amorphous InZnO_x (In/Zn = 5/1), O atom (neighbours In at 2.11 Å (which has 6 O), In at 2.11 Å (5 O), In at 2.22 Å (5 O), In at 2.46 Å (6 O)), pristine structure from quench run 4, 1 eV line broadening, absolute energy scale set by the measured peak of ZnO by r²SCAN with a full core hole (remark: not checked against measurements; a learned potential made the glass) => cross section at the 1st of 3 maxima in the O K-edge NEXAFS spectrum 1.10 Mb, oxygen K-edge photoabsorption cross section at peak 2 of 3 0.76 Mb, absolute height of the 3rd of 3 oxygen K-edge absorption peaks 0.32 Mb
amorphous In-Zn oxide (In:Zn = 1:5), Zn atom (bonded to 4 O at 1.95 to 2.06 Å), defect-free, quenched sample 6 by LAK on r²SCAN geometries (remark: such values missed their lab check; a learned potential made the glass) => ⁶⁷Zn quadrupolar coupling constant C_Q 22.4 MHz
amorphous GaZnO_x (Ga/Zn = 1/1), 18 O atoms (those within 4 Å of the defect) at an O vacancy with one H 2.8 Å away (charge -1; as H on metal; the missing O was bonded to 2 Ga and 1 Zn; the metals nearest to the vacant site are Ga at 1.5 Å, Zn at 1.9 Å, Ga at 2.1 Å, Zn at 3.3 Å and Ga at 3.4 Å) by DFT-r2SCAN (remark: not checked against measurements; a learned potential made the glass; metals trap two of the electrons; without the cell's charged background, about 0.2 eV higher per unit of positive charge) => mean initial-state chemical shift in O 1s binding energy with respect to the same sites in the defect-free host -0.20 eV
N interstitial near the amorphous Al2O3/amorphous InGaZn4O7 interface, 1.7 Å inward from interface 1 in amorphous InGaZn4O7, bonded to 1 Al + 2 O at q = +3 and to 1 O + 3 Zn at q = -1 by DFT-HSE06 (remark: one site in one model; a metastable level; the glass itself may hold the carrier; its depth differs with its charge; this method missed its lab check; includes rebonding) => ε_vert(0→+1) − E_VBM(a-InGaZn4O7) 0.70 eV, lattice relaxation energy following the vertical 0 → +1 transition 1.57 eV, ΔQ between the relaxed geometries of charge states +1 and 0 22.8 amu^½ Å
NH3/ScSi(010) (Sc/Si-terminated, axis convention c < a < b) by optB88-vdW//rev-vdW-DF2 (remark: the same calculation in rev-vdW-DF2 missed its lab check on binding energies) => harmonic Gibbs free energy of adsorption at 10 Pa and 200 °C 0.00 eV, harmonic Gibbs free energy of adsorption at 10 Pa and 300 °C 0.20 eV, harmonic Gibbs free energy of adsorption at 10 Pa and 400 °C 0.40 eV
α-aluminium oxide (R-3c, #167), N replacing O complexed with a Cu interstitial, charge +3, spin 3/2, about C1 symmetry, nucleus: Al with 5 O at 1.78 to 2.03 Å, 1 N at 1.99 Å and 1 Cu at 2.28 Å, 1.99 Å from the atom with the most spin by DFT-HSE06 (remark: the isotropic part lacks core polarization) => isotropic component of the aluminum-27 hyperfine interaction -9.99 MHz, b(²⁷Al) = (A∥ − A_iso)/2 1.03 MHz
clean Pd(111) surface, O atom (bonded to H and C) of intact adsorbed HCOOH, adsorbed at an areal density of 0.95/nm² by PBEsol ΔSCF on r²SCAN+rVV10 geometries (remark: not checked against measurements) => O 1s BE shift (adsorbate-free surface WF added, ref. O bound to H and C in HCOOH gas) -2.37 eV
HfZrO4 (HZO) (Pc, #7), Cr replacing Hf, total magnetic moment 2 μB for q = 0 and 3 μB for q = -1 by DD-r²SCAN + one-dimensional multiphonon theory with HSE06 coupling (remark: the host also self-traps holes; near or past the s-wave limit, so it only shows fast capture; depends on where the coupling is taken; such values missed their lab check badly, and real capture can be far faster) => direct NMP hole capture cross section, 300 K, charge state -1 7.7e-15 cm²
Ge(111), with one H on each top Ge atom, ordered monolayer of the alkene C6H12 (Ge-H* + R-CH=CH2 → Ge-CH2CH2R*, R = butyl), 3.61 molecules per nm², 1 per cell by optB88-vdW on rev-vdW-DF2 geometries (remark: this kind of calculation missed its lab check; such changes were mostly too negative) => ΔWF upon coating (vacuum-level offset, band bending not included) -0.71 eV
diamond (carbon), substitutional Li impurity, q = +1, 2S = 2, with off-center relaxation of Li by r²SCAN + T-matrix (remark: not checked against measurements; leaves out scattering by the defect's spin or reorientation; rough, as an atom is too loosely held to be harmonic) => lowest resonant phonon-scattering frequency, sharp or broad, from the scattering phase shifts 5.1 THz
BiSbTe3 (P2/m, #10), N interstitial, alloy with an ordered atomic arrangement by DFT-HSE06 (remark: this charge state isn't settled) => nearest-neighbor N-Te distance (charge state -1) 2.05 Å
low quartz SiO2(10-10) with 7.6 vicinal hydroxyls per nm², reacted atomic O (turned into HO2 (with OH from the slab, on Si)), adsorbed at an areal density of 0.76/nm² by r²SCAN on r²SCAN+rVV10 geometries (remark: other products may be lower) => adsorption-induced vacuum level shift ΔE_vac (relative to the surface without adsorbate) 0.09 eV
Hf-doped Σ9 (221)[1-10] symmetric tilt grain boundary in bcc Mo, substituted for the most compressed Mo atom, one solute atom per 0.89 nm² of grain boundary by DFT-r2SCAN (remark: this method missed its lab check) => ΔE_seg (bulk Mo substitutional reference, negative = exothermic segregation) 0.91 eV
InP (F-43m), Cu on In's site at the In core of the 30° Shockley partial, Burgers vector 1/6⟨112⟩, line along ⟨110⟩, glide plane (111), core structure: glide set, with its core atoms paired along the line, one defect per 16.7 Å of line by dielectric-dependent r²SCAN hybrid on r²SCAN geometries (remark: the same calculation in r2SCAN missed its lab check in Si) => Eb to the dislocation, attraction positive, EF − E_VBM = 65% of Eg, q = 0 at the core and -2 in the bulk 1.29 eV
amorphous phase of In-Ga-Zn-O with 1:1:2 cation stoichiometry, In atom (bonded to 6 O; 3.90 Å from the defect) at an O vacancy holding one H (charge -1; as H on metal; the missing O was bonded to 1 Ga and 2 Zn; nearest metals Zn at 1.6 Å, Ga at 1.7 Å, Zn at 2.1 Å, Zn at 3.2 Å and Ga at 3.3 Å) by DFT-r2SCAN (remark: not checked against measurements; a learned potential made the glass; it may ionize in a larger cell; metals trap two of the electrons, and in HSE06 such forms are almost never as stable as charge +1; without the cell's charged background, about 0.2 eV higher per unit of positive charge; with the core hole its sign may differ) => initial-state contribution to the In 1s binding energy shift from the average over In atoms in the defect-free film -0.17 eV, In 1s BE shift (initial state only, same atom, defective minus pristine) 0.02 eV
amorphous In-Ga-Zn oxide (In:Ga:Zn = 1:2:1), Zn atom (neighbours O at 1.85, 1.86 and 1.92 Å; nearest metal Ga at 3.00 Å; 3.15 Å from the defect) at interstitial H (charge +1; as a hydroxyl; nearest metals Ga at 2.5 Å, In at 2.7 Å, In at 3.0 Å, Zn at 3.0 Å and Ga at 3.1 Å) by DFT-r2SCAN (remark: not checked against measurements; a learned potential made the glass; without the cell's charged background, about 0.2 eV higher per unit of positive charge; with the core hole its sign may differ) => initial-state contribution to the Zn 1s binding energy shift from the average over Zn atoms in the defect-free film 0.44 eV, Zn 1s BE shift (initial state only, same atom, defective minus pristine) 0.80 eV